ScRbSeS (Pm), 3/3 superlattice
functional: PBEsol
ΔEf: -1.68 eV/atom

Sn2CaS3 (P-3m1)
functional: LDA
ΔEf: -1.10 eV/atom

CoSmSi (P4/nmm)
functional: PBEsol
ΔEf: -0.68 eV/atom

ScMg2N (R-3m)
functional: PET-MAD-S 1.6 (machine-learned potential)
ΔEf: -0.40 eV/atom

ZrCeSr2N4 (P2/c), 2/2 superlattice
functional: PET-OMat-S+D3(BJ) (machine-learned potential)
ΔEf: -1.43 eV/atom

AuCdTi2 (P4mm), 1/1 superlattice
functional: r2SCAN
ΔEf: -0.26 eV/atom

SnCuCo2 (Amm2)
functional: LDA
remark: doubtful: it includes the strain energy of another functional's geometry
ΔEf: 0.03 eV/atom

Zn4CuBa2Ge3 (P-4m2)
functional: PBEsol
ΔEf: -0.34 eV/atom

Zr2TiSnS2Se6 (Cm), 2 + 2 superlattice
functional: BEEF-vdW
remark: doubtful: it includes the strain energy of another functional's geometry
ΔEf: -1.03 eV/atom

CdHgSeS (R3m), 1 + 1 superlattice
functional: PBEsol
ΔEf: -0.28 eV/atom

Cu3KCsRbP2 (R-3m), 2/2 superlattice
functional: PBEsol
ΔEf: -0.28 eV/atom

NaPoSeS (I-4m2), 1 + 1 superlattice
functional: PET-MAD-S 1.6 (machine-learned potential)
ΔEf: -0.61 eV/atom

purple plague (AuAl2)
functional: rSCAN
ΔEf: -0.48 eV/atom
experiment: formation enthalpy = -30.2 kcal/mol (298 K)

GaAlPt2NiTi (Pmm2), 1/1 superlattice
functional: r2SCAN
ΔEf: -0.70 eV/atom

Pd4Ni3Mo (P-4m2)
functional: PBEsol
ΔEf: 0.01 eV/atom

Cu6PtNiIr2 (Pm)
functional: PBEsol
ΔEf: 0.02 eV/atom

WB2 (R-3m)
functional: WC
remark: doubtful: it includes the strain energy of another functional's geometry
ΔEf: -0.41 eV/atom

Pt2NbTiSi2 (Pmc2_1), 1/1 superlattice
functional: r2SCAN
ΔEf: -0.97 eV/atom

TiCu4GeSe6 (Cm)
functional: PBEsol
ΔEf: -0.37 eV/atom

Fe2YLaC4 (P1), 1/1 superlattice
functional: r2SCAN
remark: doubtful
ΔEf: -0.27 eV/atom

VW2Si3C6 (P3m1)
functional: PBEsol
ΔEf: 0.20 eV/atom

Sr2Ba2SeSTe2 (Pm), 2/2 superlattice
functional: HSE06
ΔEf: -2.10 eV/atom

Ni2Zn2Ge (P-3m1)
functional: HSE06
ΔEf: -0.25 eV/atom

AuSrP (I-4m2)
functional: HSE06
remark: doubtful: it includes the strain energy of another functional's geometry
ΔEf: -0.88 eV/atom

AgPtIr2Mo4 (Pmm2)
functional: SG4
ΔEf: -0.13 eV/atom

BaSb2 (P2_1/m)
functional: PBEsol
ΔEf: -0.76 eV/atom

Heusler TiFe2Ge
functional: RPA@r2SCAN
ΔEf: -0.42 eV/atom

Rb2InGaAs2H2 (P3m1), 1 + 1 superlattice
functional: r2SCAN
ΔEf: -0.46 eV/atom

AuCd-type PtNb
functional: vdW-DF-cx
remark: doubtful: it includes the strain energy of another functional's geometry
ΔEf: -0.67 eV/atom

ZnZr2N (Cmcm)
functional: r2SCAN+SOC
remark: doubtful: it includes the strain energy of another functional's geometry
ΔEf: -1.15 eV/atom

Cu6SiGe (P2_1/m), 2/2 superlattice
functional: SG4
remark: doubtful: it includes the strain energy of another functional's geometry
ΔEf: -0.11 eV/atom

CoNbSi (F-43m)
functional: LDA
ΔEf: -0.74 eV/atom